F-43m BP(110) on F-43m GaN(110) by r²SCAN+rVV10 with HSE06 band edges => valence offset (film less substrate) 2.02 eV, conduction offset (film less substrate) 0.965 eV
ZnSe (110) [F-43m]/AgAlO2 (10-10) [P63/mmc] junction by r²SCAN+rVV10 with HSE06 band edges => valence offset (film less substrate) 0.879 eV, conduction offset (film less substrate) 0.344 eV
P42/mnm FeF2(001) on I4/mmm Na2HgO2(001), fit 2 by r²SCAN+rVV10 with HSE06 band edges => valence offset (film less substrate) 1.43 eV, conduction offset (film less substrate) 2.35 eV
AgScO2 (0001) [R-3m]/AlInN2 (010) [Pmc21] [wurtzite (10-10)] junction by r²SCAN+rVV10 with HSE06 band edges => valence offset (film less substrate) 0.527 eV, conduction offset (film less substrate) 1.53 eV
F-43m TiNiSn(110) on I-42d CuGaS2(110) by r²SCAN+rVV10 with HSE06 band edges => valence offset (film less substrate) 0.489 eV, conduction offset (film less substrate) -1.10 eV
RuS2 (100) [Pa-3]/Si (110) [Fd-3m] junction, fit 2 by r²SCAN+rVV10 with HSE06 band edges => valence offset (film less substrate) -1.14 eV, conduction offset (film less substrate) -0.504 eV
SnTe (110) [Fm-3m]/Cs2HgO2 (001) [I4/mmm] junction, fit 2 by r²SCAN+rVV10 with HSE06 band edges => valence offset (film less substrate) 2.32 eV, conduction offset (film less substrate) -0.835 eV
F-43m BN(110) on I4/mmm BaO2(001) by r²SCAN+rVV10 with HSE06 band edges => valence offset (film less substrate) -1.65 eV, conduction offset (film less substrate) 0.286 eV
TiO2 (100) [P42/mnm]/FeSi2 (201) [Cmce] junction by r²SCAN+rVV10 with HSE06 band edges => valence offset (film less substrate) -2.65 eV, conduction offset (film less substrate) -0.900 eV
RbAu (110) [Pm-3m]/Pb3O4 (100) [Pbam] junction by r²SCAN+rVV10 with HSE06 band edges => valence offset (film less substrate) 1.92 eV, conduction offset (film less substrate) 0.354 eV
BaTe (100) [Fm-3m]/CdSe (10-10) [P63mc] junction by r²SCAN+rVV10 with HSE06 band edges => valence offset (film less substrate) 0.476 eV, conduction offset (film less substrate) 1.06 eV
Fm-3m BaSe(100) on I-42d MgGeP2(110) by r²SCAN+rVV10 with HSE06 band edges => valence offset (film less substrate) -0.289 eV, conduction offset (film less substrate) 0.293 eV
CoAl2O4 (110) [Fd-3m]/AlGaAs2 (112) [P-4m2] [zincblende (110)] junction by r²SCAN+rVV10 with HSE06 band edges => valence offset (film less substrate) -2.08 eV, conduction offset (film less substrate) 1.25 eV
CaAl4O7 (100) [C2/c]/BaAl2O4 (10-10) [P6322] junction, fit 2 by r²SCAN+rVV10 with HSE06 band edges => valence offset (film less substrate) 0.562 eV, conduction offset (film less substrate) 0.807 eV
Fm-3m BaSe(100) on I-42d CuInS2(110) by r²SCAN+rVV10 with HSE06 band edges => valence offset (film less substrate) -0.413 eV, conduction offset (film less substrate) 1.07 eV
La2O3 (0001) [P-3m1]/InSe (0001) [P63/mmc] junction by r²SCAN+rVV10 with HSE06 band edges => valence offset (film less substrate) -0.315 eV, conduction offset (film less substrate) 3.84 eV